DFT results

r2SCAN meta-GGA gives Ac₂Mg₆Si₃ (P6̄2m) an average Bader volume per Ac atom of 28.6 Å^3, an average Bader volume per Mg atom of 9.3 Å^3 and an average Bader volume per Si atom of 43.4 Å^3.
r2SCAN meta-GGA gives TbB₃O₆ (Pbcn) an average Bader volume per Tb atom of 13.7 Å^3, an average Bader volume per B atom of 1.3 Å^3 and an average Bader volume per O atom of 13.3 Å^3.
r2SCAN meta-GGA predicts that RhIrTaO₆ (P4₂nm) has an average Bader volume per Rh atom of 11.6 Å^3, an average Bader volume per Ir atom of 12.2 Å^3, an average Bader volume per Ta atom of 9.1 Å^3 and an average Bader volume per O atom of 11.1 Å^3.
r2SCAN meta-GGA gives Hf₂PdCu₃Al₂ (P3m1) an average Bader volume per Hf atom of 14.2 Å^3, an average Bader volume per Pd atom of 23.2 Å^3, an average Bader volume per Cu atom of 17.7 Å^3 and an average Bader volume per Al atom of 9.6 Å^3.
r2SCAN+rVV10 predicts that C₁₄H₁₁IN₂S (P1̄) has an average Bader volume per C atom of 10.5 Å^3, an average Bader volume per H atom of 6.6 Å^3, an average Bader volume per N atom of 12.8 Å^3, an average Bader volume per S atom of 26.1 Å^3 and an average Bader volume per I atom of 44.3 Å^3.
r2SCAN meta-GGA predicts that BaVSeS₂ (Amm2) has an average Bader volume per Ba atom of 26.6 Å^3, an average Bader volume per V atom of 9.2 Å^3, an average Bader volume per Se atom of 28.8 Å^3 and an average Bader volume per S atom of 26.4 Å^3.
r2SCAN meta-GGA gives SrMgSn (P6₃mc) an average Bader volume per Sr atom of 21.4 Å^3, an average Bader volume per Mg atom of 10.4 Å^3 and an average Bader volume per Sn atom of 57.8 Å^3.
r2SCAN meta-GGA predicts that Ag₆Al₅ (P1) has an average Bader volume per Ag atom of 19.5 Å^3 and an average Bader volume per Al atom of 12.8 Å^3.